r2SCAN+rVV10 predicts that lead at a substitutional site (Pb_V) in V (space group Im-3m, #229) (1 of 54 replaced) (remark: doubtful: it includes the strain energy of another functional's geometry) has a substitution energy of 0.02 eV.
HSE06 gives As substituting for Se in Pb4SSe2Te (space group Cmmm) (1 in 8) (remark: doubtful: it includes the strain energy of another functional's geometry) a substitution energy of 1.87 eV.
PBEsol gives a sulfur-for-oxygen substitution (SO) (site 1 of 2) in Ca2Na3O6Ta (space group Fddd, #70) (1 of 12 replaced) a substitution energy of 3.25 eV.
r2SCAN predicts that a nitrogen-for-oxygen substitution (NO) in infinite-layer CaCuO2 (1 of 16 replaced) has a substitution energy of 4.63 eV.